In on the Pd site (site 1 of 3) in Ca2Pd4AgSb3 (P-4m2, tetragonal) (25% In-doped) was studied in DFT (r2SCAN), where its cell length a equals 4.317 Å, its lattice constant c equals 12.22 Å, its mean dopant-site bond length (CN = 4) equals 2.851 Å and its ΔV_atom/V_atom equals 4.119 %.

Within hybrid DFT (HSE06), P on the Ge site (next to 4 Ge) in Ge3Si (Pmm2, orthorhombic) (1 out of 24) is found to have a computed max. energy gap near EF of 0.558 eV and a computed energy separation between the highest filled and lowest empty states of 0.000 eV.

Within DFT (PBEsol), BaNi2Ga2(100) (I4/mmm, tetragonal) (film 10.4 angstroms in thickness) is found to have a surface energy per unit area of 0.95 J/m².

Within DFT (r2SCAN), N on the C site in SrHfB2C2 (P-3m1, trigonal) (1 out of 8) is found to have a ΔE_sub of 0.99 eV.

A (100) film of CaMg2Cu4 (about 13 Å thick (on the ordered crystal's own axes), with Li for the outermost Cu) was studied in hybrid DFT (HSE06), where its DOS near EF (about ±0.2 eV) equals 0.391 states/eV per atom.

Within DFT (PBEsol), neutral O at an interstitial site in Ga6NP5 (C222, orthorhombic) (24-site supercell) is found to have a computed max. energy gap near EF of 0.886 eV and a computed energy separation between the highest filled and lowest empty states of 0.886 eV.

Within DFT (r2SCAN), the neutral Na vacancy (site 1 of 2) in Na2SrSnI6 (R3, rhombohedral) (40-site supercell) is found to have an average outward displacement of the defect's nearest neighbors of 0.025 Å and a maximum host-atom displacement of 0.193 Å.

Within DFT (PBEsol), Cl on the S site in Mg3CdS4 (P-43m, cubic) (1 out of 16) is found to have a ΔE_sub of 1.13 eV.

A neutral vanadium-on-Ni antisite (next to 8 Ni, 2 Si and 2 V) in VNi6Si (P4/mmm, tetragonal) (32-atom simulation cell, with respect to the elemental phases) was studied in DFT (PBEsol), where its defect formation energy equals 0.49 eV.

The (100) surface of Pb5SSe2Te2 (Immm) (8.8 Å film) was studied in WC, where its IP equals 4.37 eV.

BaRh2Zn(11-20) (R-3m, rhombohedral) (film 8.8 angstroms in thickness) was studied in DFT (LDA), where its DOS near EF (about ±0.2 eV) equals 1.077 states/eV per atom.

Within MACE-MPA-0 (machine-learned potential), Lu6In2S11O (P1) is found to have an E_f of -1.74 eV/atom.

Within DFT (PBEsol), LaN2 (I4/mmm, tetragonal) is found to have an E_f of -0.99 eV/atom.

SrPtAuSn2(100) (P4/nmm, tetragonal) (film 4.7 angstroms in thickness) was studied in DFT (r2SCAN), where its average distance from each atom to its closest neighbor equals 2.768 Å, its slab thickness d between the centres of the outermost atoms equals 3.439 Å and its minimum nearest-neighbour distance equals 2.644 Å.

A (001) film of Rh2Ni3 (about 13 Å thick ({110} on the underlying cubic axes), with Co for the outermost Ni) was studied in hybrid DFT (HSE06) (remark: doubtful), where its vacuum work function equals 4.42 eV.

Y2HfRh2(100) (P4/mbm, tetragonal) (film 10.4 angstroms in thickness) was studied in vdW-DF-cx, where its DOS near EF (about ±0.2 eV) equals 0.994 states/eV per atom.